Relaxed structures from a DFT study of La on Zn's site in MgZn3Se4 (P-43m)

They can include metastable forms and reference structures, such as a clean host or a free molecule. Learned potentials proposed many of the starting structures, and made any amorphous part.

A periodic cell (LaMg6Se24Zn17, charge +1), relaxed in r2SCAN:
48
Lattice="-5.7376 -5.7376 5.7376 -5.7376 5.7376 5.7376 -5.7376 0 -11.4751" pbc="T T T"
Se -7.407 1.214 -7
Zn -8.533 -2.878 -5.8
Zn -8.692 2.86 -5.674
Mg -5.71 -0.105 -5.635
Se -9.83 -4.498 -4.452
Se -7.236 -1.52 -4.213
Se -10.041 1.45 -4.223
Zn -2.87 -0.03 -2.871
Zn -8.505 0.092 -2.87
Zn -11.479 2.887 -2.865
Zn -5.728 -2.869 -2.812
La -11.492 -2.84 -2.846
Se -7.217 -4.279 -1.464
Se -12.917 1.447 -1.511
Se -7.15 1.529 -1.46
Se -10.003 4.266 -1.468
Se -4.279 -1.448 -1.45
Se -9.789 -1.245 -1.232
Mg -5.744 0.011 0.005
Zn -8.595 2.881 0
Zn -8.508 -2.894 0.095
Mg -11.481 0.112 0.099
Se -12.904 -1.52 1.421
Se -7.2 4.288 1.449
Se -9.985 -4.287 1.461
Se -7.172 -1.44 1.519
Se -9.984 1.536 1.514
Se -4.257 1.46 1.464
Zn -11.439 -2.878 2.833
Zn -2.968 -0.114 2.842
Zn -5.746 2.87 2.811
Zn -5.776 -2.883 2.898
Zn -14.249 -0.106 2.89
Zn -8.605 0.019 2.868
Se -10.044 -1.437 4.216
Se -7.227 1.536 4.223
Se -4.243 4.224 4.214
Se -7.23 -4.289 4.271
Se -4.315 -1.525 4.312
Zn -8.708 -2.895 5.633
Mg -5.73 0.109 5.638
Mg -5.763 5.643 5.642
Mg -11.471 0.01 5.735
Zn -8.618 2.883 5.735
Se -7.416 -1.255 6.963
Se -10.058 1.526 7.194
Se -7.208 4.265 7.204
Zn -8.7 0.084 8.597

A periodic cell (LaMg6Se24Zn17, charge -1), relaxed in r2SCAN with forces of up to 0.11 eV/Å left:
48
Lattice="-5.7376 -5.7376 5.7376 -5.7376 5.7376 5.7376 -5.7376 0 -11.4751" pbc="T T T"
Se -9.88 -1.62 -7.233
Se -7.337 1.284 -7.123
Mg -11.281 -0.064 -5.779
Mg -5.71 -0.1 -5.755
Zn -8.617 2.904 -5.795
Mg -11.407 5.685 -5.732
Zn -9.503 -2.089 -4.754
Se -7.037 -1.613 -4.295
Se -9.988 1.6 -4.347
Se -12.903 4.219 -4.281
Se -10.124 -4.403 -4.096
Zn -8.798 -0.245 -3.167
Zn -5.77 2.798 -2.974
Zn -2.842 -0.079 -2.937
Zn -11.495 2.782 -2.856
La -11.672 -2.173 -2.615
Se -12.779 1.11 -1.67
Se -7.21 1.414 -1.617
Se -9.982 4.167 -1.466
Se -4.197 -1.451 -1.429
Se -9.585 -1.146 -0.976
Mg -5.789 -0.002 -0.072
Zn -8.513 2.786 -0.076
Zn -8.42 -2.967 0.112
Mg -11.405 0.198 0.2
Se -9.966 -4.334 1.412
Se -12.909 -1.458 1.388
Se -4.273 1.412 1.411
Se -7.153 4.234 1.399
Se -7.079 -1.497 1.544
Se -9.863 1.555 1.599
Zn -2.91 -0.108 2.804
Zn -5.716 2.837 2.811
Zn -5.685 -2.901 2.928
Zn -14.351 -0.091 2.866
Zn -8.513 -0.034 2.887
Zn -11.402 2.881 2.964
Se -10.049 -1.528 4.108
Se -7.166 -4.376 4.221
Se -12.909 1.408 4.25
Se -7.097 1.451 4.25
Zn -8.727 -3.03 5.519
Mg -11.417 -0.064 5.665
Zn -8.512 2.845 5.697
Se -7.557 -1.273 6.698
Se -10.062 1.528 7.093
Zn -8.7 0.052 8.413
Se -9.969 -1.457 9.887

A periodic cell (LaMg6Se24Zn17, charge -3), relaxed in r2SCAN with forces of up to 0.12 eV/Å left:
48
Lattice="-5.7376 -5.7376 5.7376 -5.7376 5.7376 5.7376 -5.7376 0 -11.4751" pbc="T T T"
Se -7.408 1.269 -7.118
Mg -5.797 -0.046 -5.789
Zn -8.576 -2.822 -5.665
Se -4.309 1.419 -4.363
Se -9.712 -4.471 -4.291
Se -10.015 1.418 -4.262
Se -7.193 -1.443 -4.19
La -11.644 -2.514 -3.14
Zn -2.906 -0.112 -3.033
Zn -11.435 2.845 -2.964
Zn -8.6 0.083 -2.852
Zn -14.17 -0.172 -2.539
Se -4.291 -1.473 -1.49
Se -7.148 1.489 -1.487
Se -10.007 4.252 -1.481
Se -12.908 1.662 -1.425
Se -9.705 -1.334 -1.21
Zn -13.642 -2.026 -0.877
Mg -11.633 -0.098 -0.081
Zn -8.648 2.789 -0.052
Mg -5.753 -0.007 -0.007
Zn -8.461 -2.931 0.126
Se -7.225 4.221 1.32
Se -10.096 1.438 1.402
Se -12.959 -1.556 1.521
Se -1.552 -1.511 1.489
Se -7.179 -1.429 1.534
Se -4.391 1.38 1.576
Zn -11.406 -2.834 2.837
Zn -5.818 -2.927 2.901
Zn -8.751 -0.034 2.864
Zn -11.461 2.841 2.871
Zn -5.799 2.935 2.857
Zn -3.03 -0.168 2.954
Zn -14.17 -0.091 2.982
Se -7.357 -4.372 4.044
Se -7.343 1.559 4.15
Se -9.992 -1.55 4.231
Se -4.448 -1.55 4.447
Se -12.832 1.44 4.354
Se -4.579 4.352 4.373
Mg -5.841 0.227 5.676
Mg -11.296 -0.054 5.759
Zn -8.679 2.824 5.779
Mg -5.941 -5.5 5.88
Zn -7.835 -3.683 6.475
Se -7.726 -1.014 6.765
Se -10.031 1.506 7.316

A periodic cell (LaMg6Se24Zn17, charge -2, atomic moments summing to 0.5 μB), relaxed in r2SCAN with forces of up to 0.27 eV/Å left:
48
Lattice="-5.7376 -5.7376 5.7376 -5.7376 5.7376 5.7376 -5.7376 0 -11.4751" pbc="T T T"
Se -7.373 1.204 -7.096
Zn -8.577 -2.808 -5.697
Mg -5.75 -0.081 -5.717
Se -9.748 -4.501 -4.37
Se -9.938 1.507 -4.266
Se -7.208 -1.466 -4.179
La -11.772 -2.68 -3.221
Zn -2.897 -0.09 -2.956
Zn -11.42 2.868 -2.967
Zn -8.631 0.064 -2.853
Zn -5.673 2.82 -2.828
Zn -13.887 -0.378 -2.285
Se -4.309 -1.471 -1.491
Se -9.996 4.258 -1.468
Se -7.181 1.454 -1.445
Se -12.871 1.68 -1.417
Se -9.804 -1.428 -1.32
Zn -13.665 -2.202 -0.696
Mg -11.601 -0.095 -0.089
Mg -5.763 -0.033 0.016
Zn -8.654 2.801 -0.018
Zn -8.498 -2.917 0.085
Mg -0.127 0.08 0.051
Se -10.017 -4.31 1.431
Se -10.073 1.406 1.435
Se -7.244 4.249 1.354
Se -1.541 -1.484 1.475
Se -7.23 -1.435 1.537
Se -4.335 1.408 1.525
Se -12.871 -1.545 1.571
Zn -5.821 2.903 2.811
Zn -5.793 -2.891 2.859
Zn -3.011 -0.162 2.911
Zn -8.725 -0.042 2.918
Zn -11.472 2.816 2.871
Zn -14.202 -0.095 2.958
Se -7.277 -4.351 4.139
Se -7.334 1.561 4.163
Se -9.975 -1.603 4.335
Se -12.861 1.425 4.341
Se -4.542 4.262 4.32
Se -4.433 -1.509 4.41
Mg -5.733 0.305 5.664
Mg -11.332 -0.012 5.81
Zn -8.711 2.846 5.776
Zn -8.399 -3.055 5.902
Se -7.652 -0.84 6.833
Se -10.034 1.533 7.305

A periodic cell (LaMg6Se24Zn17, atomic moments summing to 0.4 μB), relaxed in r2SCAN with forces of up to 0.17 eV/Å left:
48
Lattice="-5.7376 -5.7376 5.7376 -5.7376 5.7376 5.7376 -5.7376 0 -11.4751" pbc="T T T"
Se -7.542 1.038 -6.804
Zn -8.561 -2.871 -5.69
Mg -5.652 -0.124 -5.617
Zn -8.672 2.873 -5.614
Se -9.883 -4.337 -4.255
Se -12.914 4.258 -4.293
Se -7.18 -1.52 -4.18
Se -10.051 1.461 -4.165
La -12.111 -2.825 -2.869
Zn -2.848 -0.037 -2.904
Zn -5.734 2.845 -2.912
Zn -8.53 0.024 -2.834
Zn -11.496 2.898 -2.826
Se -15.683 -1.48 -1.494
Se -4.241 -1.462 -1.473
Se -9.97 4.27 -1.475
Se -9.86 -1.442 -1.416
Se -12.928 1.498 -1.439
Se -7.146 1.484 -1.449
Zn -8.507 -2.862 0.027
Mg -17.145 0.017 0.016
Mg -11.454 -0.047 -0.043
Mg -5.672 0.02 0.013
Zn -8.594 2.853 -0.013
Se -10.011 1.469 1.442
Se -7.183 4.271 1.419
Se -9.957 -4.265 1.457
Se -12.92 -1.486 1.466
Se -7.169 -1.418 1.478
Se -4.175 1.49 1.487
Zn -8.606 0.022 2.838
Zn -5.713 2.913 2.814
Zn -5.8 -2.862 2.87
Zn -2.932 -0.171 2.855
Zn -14.24 -0.018 2.908
Zn -11.435 2.833 2.906
Se -7.188 -4.33 4.236
Se -10.03 -1.478 4.171
Se -7.201 1.553 4.173
Se -4.326 -1.561 4.308
Se -12.875 1.45 4.314
Zn -8.625 -2.904 5.589
Mg -5.657 0.154 5.607
Mg -11.396 -0.022 5.738
Zn -8.589 2.869 5.722
Se -7.55 -1.035 6.766
Se -10.054 1.555 7.205
Zn -8.645 0.141 8.629

A periodic cell (LaMg6Se24Zn17, charge +1), relaxed in r2SCAN with forces of up to 0.13 eV/Å left:
48
Lattice="-5.7376 -5.7376 5.7376 -5.7376 5.7376 5.7376 -5.7376 0 -11.4751" pbc="T T T"
Se -7.463 1.153 -6.929
Zn -8.581 -2.873 -5.745
Mg -5.707 -0.129 -5.613
Zn -8.728 2.837 -5.633
Se -9.932 -4.393 -4.344
Se -12.943 4.265 -4.263
Se -7.237 -1.533 -4.185
Se -10.077 1.441 -4.178
Zn -2.869 -0.011 -2.878
Zn -8.506 0.085 -2.857
Zn -5.722 -2.868 -2.79
Zn -11.512 2.894 -2.822
La -11.677 -2.746 -2.733
Se -7.214 -4.283 -1.458
Se -15.696 -1.494 -1.507
Se -4.263 -1.437 -1.451
Se -12.942 1.451 -1.463
Se -7.139 1.537 -1.467
Se -10.001 4.264 -1.461
Se -9.786 -1.246 -1.222
Mg -5.728 0.023 0.008
Zn -8.572 2.891 -0.005
Zn -8.5 -2.899 0.093
Mg -11.46 0.124 0.128
Se -12.946 -1.493 1.42
Se -7.19 4.304 1.45
Se -9.994 -4.274 1.455
Se -7.163 -1.44 1.51
Se -4.238 1.478 1.47
Se -9.966 1.559 1.523
Zn -11.457 -2.849 2.811
Zn -2.974 -0.13 2.839
Zn -5.727 2.903 2.811
Zn -5.78 -2.881 2.891
Zn -14.298 -0.064 2.894
Zn -8.578 0.031 2.854
Se -10.036 -1.43 4.179
Se -7.202 1.552 4.208
Se -7.221 -4.291 4.273
Se -4.323 -1.537 4.309
Zn -8.718 -2.894 5.6
Mg -5.719 0.112 5.63
Mg -11.454 0.003 5.721
Zn -8.598 2.888 5.719
Mg -5.739 5.673 5.683
Se -7.469 -1.203 6.913
Se -10.063 1.547 7.176
Zn -8.71 0.128 8.59

A periodic cell (LaMg6Se24Zn17, atomic moments summing to 0.4 μB), relaxed in r2SCAN with forces of up to 0.25 eV/Å left:
48
Lattice="-5.7376 -5.7376 5.7376 -5.7376 5.7376 5.7376 -5.7376 0 -11.4751" pbc="T T T"
Se -7.304 1.343 -7.224
Mg -5.771 -0.048 -5.759
Zn -8.656 2.813 -5.786
Zn -8.659 -2.846 -5.724
Mg -11.422 -0.12 -5.701
Se -9.833 -4.571 -4.426
Se -10.015 1.46 -4.267
Se -7.208 -1.498 -4.24
La -11.265 -2.582 -2.957
Zn -2.855 -0.033 -2.888
Zn -8.511 0.089 -2.896
Zn -11.479 2.843 -2.876
Zn -5.722 -2.855 -2.818
Se -7.22 -4.295 -1.494
Se -12.957 1.46 -1.481
Se -7.123 1.539 -1.489
Se -10.012 4.231 -1.471
Se -4.246 -1.464 -1.449
Se -9.679 -1.137 -1.1
Mg -5.753 -0.016 -0.017
Zn -8.589 2.868 -0.013
Zn -8.501 -2.923 0.103
Mg -11.493 0.144 0.121
Se -9.993 -4.329 1.426
Se -12.901 -1.55 1.373
Se -4.296 1.446 1.435
Se -7.17 -1.458 1.524
Se -9.965 1.544 1.537
Se -7.185 4.266 1.45
Zn -11.419 -2.878 2.785
Zn -2.924 -0.076 2.796
Zn -5.754 2.838 2.836
Zn -5.784 -2.879 2.908
Zn -14.257 -0.167 2.865
Zn -8.556 0.038 2.883
Se -4.268 -1.515 4.214
Se -10.036 -1.447 4.164
Se -4.288 4.228 4.222
Se -7.233 -4.297 4.28
Se -7.138 1.45 4.297
Zn -8.742 -2.911 5.633
Mg -11.465 -0.019 5.705
Zn -8.59 2.836 5.721
Mg -5.777 5.63 5.678
Se -7.582 -1.261 7
Se -10.103 1.53 7.175
Se -7.203 4.22 7.195
Zn -8.769 0.111 8.625

A periodic cell (LaMg6Se24Zn17, charge -1), relaxed in r2SCAN with forces of up to 0.11 eV/Å left:
48
Lattice="-5.7376 -5.7376 5.7376 -5.7376 5.7376 5.7376 -5.7376 0 -11.4751" pbc="T T T"
Se -7.322 1.188 -7.109
Zn -8.578 -2.807 -5.75
Mg -5.739 -0.108 -5.662
Se -9.8 -4.517 -4.442
Se -9.974 1.477 -4.271
Se -7.255 -1.476 -4.168
La -11.533 -2.667 -2.982
Zn -11.415 2.861 -2.956
Zn -5.724 2.806 -2.875
Zn -2.876 -0.042 -2.837
Zn -8.617 0.118 -2.847
Zn -13.863 -0.45 -2.342
Se -4.306 -1.467 -1.458
Se -12.897 1.643 -1.463
Se -10.014 4.254 -1.459
Se -7.183 -4.283 -1.422
Se -7.171 1.483 -1.42
Se -9.751 -1.303 -1.199
Zn -13.636 -2.219 -0.696
Mg -11.63 -0.036 -0.029
Mg -5.761 -0.031 0.03
Zn -8.653 2.833 0
Zn -8.493 -2.917 0.123
Se -10.084 1.458 1.447
Se -7.268 4.288 1.411
Se -9.996 -4.315 1.475
Se -1.523 -1.496 1.453
Se -4.281 1.442 1.478
Se -12.925 -1.531 1.57
Se -7.197 -1.452 1.566
Zn -5.842 2.863 2.782
Zn -5.741 -2.919 2.873
Zn -2.972 -0.157 2.873
Zn -8.697 0.007 2.864
Zn -11.48 2.854 2.887
Zn -14.268 -0.082 2.96
Se -10.105 -1.463 4.229
Se -7.324 1.533 4.187
Se -4.483 4.18 4.236
Se -7.254 -4.275 4.298
Se -4.386 -1.49 4.349
Zn -8.749 -2.894 5.64
Mg -5.736 0.234 5.649
Mg -5.79 5.655 5.7
Mg -11.421 0.041 5.821
Zn -8.725 2.822 5.787
Se -7.527 -1.136 6.817
Se -10 1.459 7.312

A periodic cell (LaMg6Se24Zn17, charge -1), relaxed in r2SCAN with forces of up to 0.12 eV/Å left:
48
Lattice="-5.7376 -5.7376 5.7376 -5.7376 5.7376 5.7376 -5.7376 0 -11.4751" pbc="T T T"
Se -7.574 1.16 -6.91
Zn -8.571 -2.843 -5.739
Mg -5.745 -0.103 -5.711
Zn -8.766 2.938 -5.672
Se -9.735 -4.454 -4.343
Se -7.204 -1.498 -4.21
Se -10.077 1.485 -4.225
Zn -2.897 -0.062 -3.071
La -11.724 -2.906 -2.885
Zn -8.509 0.122 -2.91
Zn -11.523 2.894 -2.869
Se -7.11 1.551 -1.555
Se -4.257 -1.433 -1.517
Se -9.985 4.271 -1.507
Se -12.934 1.51 -1.444
Se -9.779 -1.258 -1.348
Mg -5.724 0.041 -0.056
Zn -8.561 2.847 -0.071
Zn -8.497 -2.861 0.021
Mg -11.433 0.089 0.031
Se -10.026 -4.26 1.331
Se -7.171 4.252 1.345
Se -12.874 -1.507 1.386
Se -7.192 -1.388 1.444
Se -1.533 -1.498 1.488
Se -4.355 1.441 1.514
Se -9.975 1.542 1.459
Zn -5.864 -2.869 2.846
Zn -11.332 -2.774 2.825
Zn -14.169 -0.084 2.894
Zn -3.078 -0.138 2.856
Zn -8.667 -0.005 2.876
Zn -11.449 2.861 2.905
Zn -5.74 2.94 2.854
Se -7.292 -4.378 4.02
Se -9.896 -1.526 4.241
Se -7.236 1.549 4.191
Se -12.871 1.443 4.295
Se -4.418 -1.57 4.362
Mg -11.336 -0.068 5.663
Mg -5.817 0.107 5.693
Zn -8.621 2.865 5.711
Mg -5.898 -5.55 5.814
Zn -7.776 -3.686 6.41
Se -7.546 -1.087 7.039
Se -10.104 1.576 7.172
Zn -8.763 0.19 8.671
Se -10.095 -1.376 10.062

A periodic cell (LaMg12Se48Zn35, charge +1), relaxed in r2SCAN with forces of up to 0.12 eV/Å left:
96
Lattice="5.7376 11.4751 5.7376 5.7376 5.7376 -11.4751 -5.7376 11.4751 -5.7376" pbc="T T T"
Se 4.231 12.988 -12.977
Se 1.467 15.76 -12.949
Mg 0 11.481 -11.481
Zn 2.873 14.364 -11.469
Mg 5.74 17.219 -11.467
Mg 0.011 17.121 -11.373
Zn 2.967 20.069 -11.368
Se 4.06 10.208 -10.214
Se 1.428 13.001 -10.027
Se -1.508 15.707 -9.951
Se 4.277 15.746 -10.005
Se 1.472 18.685 -9.999
Se 4.312 21.512 -9.957
La 5.743 8.591 -8.584
Zn 2.777 11.578 -8.594
Zn 5.733 14.344 -8.606
Zn 0.011 14.372 -8.583
Zn 2.881 17.21 -8.601
Zn 5.734 20.056 -8.607
Zn 2.875 22.972 -8.579
Zn 5.736 25.815 -8.608
Se -1.415 12.919 -7.252
Se 7.167 21.495 -7.25
Se 1.485 9.988 -7.223
Se 4.269 12.943 -7.201
Se 7.199 15.74 -7.21
Se 1.483 15.755 -7.197
Se 4.276 18.667 -7.208
Se 1.476 21.48 -7.208
Se 4.274 24.441 -7.193
Se 4.047 6.983 -6.989
Se 7.429 10.238 -6.989
Zn -2.773 14.353 -5.838
Zn 8.511 20.046 -5.841
Zn 2.88 20.072 -5.754
Mg 0.027 11.466 -5.748
Zn 2.861 14.344 -5.73
Zn 8.604 14.357 -5.747
Mg 0.002 17.204 -5.736
Mg 5.736 17.202 -5.736
Zn 2.77 8.612 -5.632
Mg 5.73 11.574 -5.629
Se -4.06 12.738 -4.477
Se -1.421 9.965 -4.299
Se 4.263 10.003 -4.263
Se 1.469 12.938 -4.269
Se -1.475 15.736 -4.264
Se 4.264 15.742 -4.276
Se 10.012 15.752 -4.269
Se 1.486 18.666 -4.299
Se 7.21 18.675 -4.268
Se 4.285 21.471 -4.291
Se 1.416 7.185 -4.205
Se 7.233 13.005 -4.217
Zn 5.734 8.605 -2.853
Zn -2.767 11.382 -2.854
Zn 2.854 11.47 -2.856
Zn 0.014 14.341 -2.872
Zn 5.689 14.339 -2.851
Zn 8.501 17.097 -2.888
Zn 2.863 17.205 -2.88
Zn -2.759 17.324 -2.886
Zn 0.039 20.083 -2.927
Zn 5.725 20.071 -2.875
Zn 2.892 22.944 -2.903
Zn 2.864 5.738 -2.845
Zn 0.004 8.629 -2.839
Se 1.459 4.256 -1.46
Se 4.273 7.203 -1.461
Se 4.25 12.926 -1.459
Se -1.47 12.953 -1.468
Se 1.468 15.745 -1.474
Se -1.402 18.745 -1.458
Se 4.272 18.665 -1.482
Se 1.511 21.446 -1.53
Se 1.47 10.013 -1.448
Se 7.143 15.7 -1.435
Mg 0.01 5.832 -0.086
Mg -0.004 22.856 -0.101
Zn 2.878 8.611 -0.004
Mg 5.736 11.468 -0.007
Zn 2.853 14.337 -0.007
Zn 8.588 14.329 0.014
Mg 0.015 17.218 -0.003
Mg 5.712 17.215 0.017
Zn 2.877 20.063 -0.019
Se 1.473 7.21 1.469
Se 4.273 10.005 1.459
Se 1.47 12.935 1.47
Se 7.197 12.93 1.475
Se 4.254 15.73 1.471
Se 1.469 18.697 1.462
Zn 2.862 17.213 2.846
Zn 2.863 11.455 2.853
Zn 5.73 14.336 2.858
Se 4.263 12.93 4.26

A periodic cell (LaMg6Se24Zn17, charge +1), relaxed in HSE06 with forces of up to 0.12 eV/Å left:
48
Lattice="-5.7376 -5.7376 5.7376 -5.7376 5.7376 5.7376 -5.7376 0 -11.4751" pbc="T T T"
Se -7.392 1.224 -7.004
Zn -8.533 -2.877 -5.799
Zn -8.692 2.86 -5.673
Mg -5.716 -0.113 -5.637
Se -9.843 -4.49 -4.45
Se -7.237 -1.522 -4.209
Se -10.048 1.443 -4.227
Zn -2.871 -0.024 -2.871
Zn -8.51 0.092 -2.866
Zn -11.479 2.886 -2.866
Zn -5.729 -2.867 -2.806
La -11.491 -2.838 -2.849
Se -7.221 -4.283 -1.463
Se -12.909 1.442 -1.505
Se -7.146 1.525 -1.457
Se -10.008 4.268 -1.469
Se -4.279 -1.441 -1.448
Se -9.801 -1.257 -1.24
Mg -5.742 0.009 0.007
Zn -8.592 2.884 -0.001
Zn -8.507 -2.892 0.098
Mg -11.476 0.106 0.098
Se -12.903 -1.517 1.416
Se -7.198 4.295 1.447
Se -9.994 -4.292 1.45
Se -7.169 -1.435 1.52
Se -9.991 1.537 1.508
Se -4.254 1.457 1.462
Zn -11.438 -2.875 2.832
Zn -2.965 -0.112 2.846
Zn -5.745 2.872 2.807
Zn -5.777 -2.882 2.899
Zn -14.254 -0.105 2.887
Zn -8.605 0.025 2.868
Se -10.044 -1.433 4.216
Se -7.219 1.535 4.228
Se -4.239 4.222 4.211
Se -7.222 -4.295 4.282
Se -4.317 -1.522 4.316
Zn -8.706 -2.893 5.632
Mg -5.733 0.103 5.64
Mg -5.758 5.634 5.643
Mg -11.473 0.007 5.73
Zn -8.619 2.884 5.734
Se -7.409 -1.262 6.974
Se -10.064 1.523 7.189
Se -7.206 4.269 7.204
Zn -8.7 0.09 8.596

A periodic cell (LaMg6Se24Zn17, net moment 1 μB), relaxed in HSE06:
48
Lattice="-5.7376 -5.7376 5.7376 -5.7376 5.7376 5.7376 -5.7376 0 -11.4751" pbc="T T T"
Se -7.537 1.053 -6.811
Zn -8.565 -2.87 -5.682
Mg -5.651 -0.121 -5.622
Zn -8.674 2.883 -5.61
Se -12.907 4.259 -4.292
Se -9.901 -4.322 -4.244
Se -7.171 -1.516 -4.186
Se -10.046 1.457 -4.168
La -12.108 -2.828 -2.872
Zn -2.847 -0.036 -2.902
Zn -5.728 2.844 -2.916
Zn -8.536 0.01 -2.832
Zn -11.49 2.893 -2.823
Se -15.685 -1.473 -1.491
Se -4.247 -1.46 -1.471
Se -7.142 1.477 -1.454
Se -9.968 4.269 -1.47
Se -9.879 -1.46 -1.428
Se -12.927 1.496 -1.432
Mg -11.452 -0.055 -0.051
Zn -8.513 -2.863 0.021
Mg -17.142 0.022 0.026
Mg -5.669 0.026 0.014
Zn -8.59 2.847 -0.012
Se -10.021 1.465 1.434
Se -7.178 4.278 1.414
Se -9.956 -4.271 1.451
Se -12.914 -1.48 1.465
Se -7.168 -1.412 1.473
Se -4.175 1.491 1.492
Zn -8.607 0.03 2.835
Zn -5.71 2.918 2.814
Zn -5.801 -2.864 2.867
Zn -2.933 -0.172 2.858
Zn -14.25 -0.012 2.903
Zn -11.438 2.826 2.909
Se -7.181 -4.335 4.243
Se -10.027 -1.472 4.174
Se -7.19 1.544 4.178
Se -4.33 -1.56 4.313
Se -12.877 1.442 4.318
Zn -8.629 -2.907 5.586
Mg -5.657 0.149 5.615
Mg -11.394 -0.02 5.737
Zn -8.581 2.871 5.716
Se -7.55 -1.043 6.776
Se -10.051 1.556 7.196
Zn -8.653 0.15 8.632

A periodic cell (LaMg6Se24Zn17, charge -1), relaxed in HSE06:
48
Lattice="-5.7376 -5.7376 5.7376 -5.7376 5.7376 5.7376 -5.7376 0 -11.4751" pbc="T T T"
Se -9.884 -1.608 -7.241
Se -7.309 1.297 -7.141
Mg -11.275 -0.064 -5.772
Mg -5.702 -0.091 -5.759
Zn -8.616 2.901 -5.794
Mg -11.411 5.68 -5.729
Zn -9.467 -2.119 -4.792
Se -7.03 -1.594 -4.295
Se -9.991 1.597 -4.344
Se -12.902 4.22 -4.282
Se -10.15 -4.4 -4.086
Zn -8.806 -0.244 -3.16
Zn -5.777 2.802 -2.96
Zn -2.844 -0.081 -2.935
Zn -11.501 2.783 -2.847
La -11.645 -2.161 -2.634
Se -12.77 1.088 -1.674
Se -7.218 1.395 -1.62
Se -9.986 4.173 -1.462
Se -4.203 -1.449 -1.42
Se -9.589 -1.142 -0.967
Mg -5.792 0.004 -0.073
Zn -8.503 2.786 -0.084
Zn -8.427 -2.978 0.115
Mg -11.408 0.192 0.203
Se -9.978 -4.335 1.425
Se -12.905 -1.459 1.387
Se -4.279 1.409 1.411
Se -7.15 4.239 1.395
Se -7.085 -1.492 1.529
Se -9.859 1.553 1.584
Zn -2.9 -0.099 2.801
Zn -5.718 2.841 2.813
Zn -5.695 -2.899 2.93
Zn -14.358 -0.092 2.86
Zn -8.511 -0.03 2.886
Zn -11.4 2.877 2.961
Se -10.043 -1.521 4.119
Se -7.165 -4.385 4.225
Se -12.91 1.401 4.245
Se -7.092 1.441 4.262
Zn -8.723 -3.029 5.527
Mg -11.417 -0.064 5.663
Zn -8.515 2.837 5.7
Se -7.551 -1.259 6.697
Se -10.073 1.527 7.094
Zn -8.717 0.053 8.422
Se -9.979 -1.457 9.897

A periodic cell (LaMg6Se24Zn17, charge -3), relaxed in HSE06 with forces of up to 0.13 eV/Å left:
48
Lattice="-5.7376 -5.7376 5.7376 -5.7376 5.7376 5.7376 -5.7376 0 -11.4751" pbc="T T T"
Se -7.393 1.266 -7.132
Mg -5.794 -0.056 -5.79
Zn -8.573 -2.818 -5.672
Se -4.318 1.42 -4.367
Se -9.727 -4.448 -4.283
Se -9.99 1.439 -4.286
Se -7.191 -1.439 -4.186
La -11.68 -2.518 -3.137
Zn -2.911 -0.106 -3.037
Zn -11.433 2.845 -2.977
Zn -8.605 0.091 -2.852
Zn -14.142 -0.192 -2.53
Se -4.294 -1.47 -1.491
Se -7.142 1.492 -1.49
Se -10.011 4.255 -1.49
Se -12.901 1.66 -1.426
Se -9.723 -1.347 -1.22
Zn -13.675 -2.062 -0.829
Mg -11.643 -0.108 -0.09
Zn -8.649 2.794 -0.055
Mg -5.758 -0.011 -0.011
Zn -8.461 -2.927 0.128
Se -7.219 4.23 1.312
Se -10.103 1.43 1.385
Se -12.948 -1.561 1.536
Se -1.545 -1.505 1.472
Se -7.178 -1.417 1.539
Se -4.408 1.374 1.579
Zn -5.804 -2.927 2.89
Zn -11.381 -2.829 2.856
Zn -3.024 -0.166 2.942
Zn -8.757 -0.03 2.868
Zn -11.463 2.828 2.872
Zn -5.795 2.947 2.864
Zn -14.177 -0.081 2.979
Se -7.351 -4.368 4.04
Se -7.337 1.55 4.161
Se -9.954 -1.56 4.27
Se -4.452 -1.543 4.445
Se -12.834 1.433 4.363
Se -4.58 4.375 4.381
Mg -5.833 0.224 5.688
Mg -11.287 -0.053 5.756
Zn -8.689 2.818 5.783
Mg -5.941 -5.481 5.89
Zn -7.874 -3.675 6.449
Se -7.729 -1.02 6.753
Se -10.019 1.48 7.314

A periodic cell (LaMg6Se24Zn17, charge -2, net moment 1 μB), relaxed in HSE06 with forces of up to 0.13 eV/Å left:
48
Lattice="-5.7376 -5.7376 5.7376 -5.7376 5.7376 5.7376 -5.7376 0 -11.4751" pbc="T T T"
Se -7.372 1.193 -7.094
Zn -8.586 -2.805 -5.702
Mg -5.746 -0.093 -5.714
Se -9.783 -4.47 -4.355
Se -9.909 1.535 -4.299
Se -7.213 -1.461 -4.179
La -11.799 -2.672 -3.177
Zn -2.899 -0.085 -2.97
Zn -11.416 2.858 -2.98
Zn -8.639 0.079 -2.861
Zn -5.656 2.83 -2.81
Zn -13.882 -0.395 -2.282
Se -4.305 -1.461 -1.49
Se -10.004 4.251 -1.473
Se -7.178 1.454 -1.447
Se -12.874 1.675 -1.417
Se -9.81 -1.434 -1.332
Zn -13.689 -2.23 -0.661
Mg -11.601 -0.102 -0.097
Mg -5.761 -0.025 0.015
Zn -8.658 2.793 -0.017
Zn -8.495 -2.919 0.078
Mg -0.144 0.103 0.055
Se -7.236 4.254 1.341
Se -10.026 -4.307 1.422
Se -10.088 1.396 1.428
Se -1.537 -1.483 1.467
Se -7.225 -1.424 1.528
Se -4.34 1.415 1.529
Se -12.866 -1.539 1.583
Zn -5.778 -2.892 2.836
Zn -5.82 2.913 2.823
Zn -3.019 -0.162 2.904
Zn -8.724 -0.038 2.914
Zn -11.472 2.818 2.872
Zn -14.224 -0.081 2.955
Se -7.264 -4.35 4.116
Se -7.324 1.546 4.179
Se -12.86 1.417 4.337
Se -4.543 4.28 4.337
Se -9.96 -1.584 4.357
Se -4.446 -1.508 4.406
Mg -5.723 0.298 5.678
Mg -11.326 -0.002 5.808
Zn -8.71 2.836 5.776
Zn -8.38 -3.092 5.905
Se -7.645 -0.873 6.831
Se -10.009 1.503 7.305
